Simulation summary

- surface reaction MoOCl4(ads) + H(ads) → MoOCl3(ads) + HCl(ads) on Mo(321): RPBE//rev-vdW-DF2 (remark: this method puts whole depositions too far uphill) reaction energy (each species adsorbed separately) 1.04 eV
- CH2OH* dissociation to CHOH* + H* at the (10-11) surface of ruthenium: rev-vdW-DF2 (remark: not checked against measurements) reaction energy (each species adsorbed separately) -0.34 eV